wurtzite zinc telluride by PBEsol => length of lattice vector a 4.269 Å, unit-cell edge length c 7.029 Å, mass density 5.776 g/cm3, average nearest-neighbour interatomic distance 2.620 Å, minimum interatomic distance 2.620 Å [experiment: a = 4.31, c = 7.09 Å (wurtzite, 298 K); ZnTe (zincblende, F-43m): density = 5.636 g/cm³]
SnPtS4 in C2/m, sheet, 2 layers by rev-vdW-DF2 => E_vac − E_CBM 5.2 eV
1T-platinum(IV) selenide in No. 164, sheet, 1 layer by PBE => ionisation energy 5.6 eV
InAlO3 in R3c by PBE+D3 (remark: doubtful: it includes the strain energy of another functional's geometry) => formation energy per atom -2.3 eV atom⁻¹
hcp manganese metal (0001) surface in No. 194, 4.0 Å film by LDA (remark: doubtful) => D(E) averaged from about 0.2 eV below to about 0.2 eV above E_F 1.288 states/eV per atom
SnGe, (100) film, about 11 Å thick by PBE (remark: doubtful) => D(E) averaged from about 0.2 eV below to about 0.2 eV above E_F 0.366 states/eV per atom
Al₄As₃P in No. 215, lead atom occupying an aluminum lattice site (PbAl), 1 in 16 by PBE => ΔE_sub 2.2 eV
HfTi₄N₅ in No. 166, neutral antisite titanium on the hafnium sublattice (TiHf), 40-atom cell, from the pure elements by PET-MAD-S 1.6 (machine-learned potential) => formation energy E_f -0.3 eV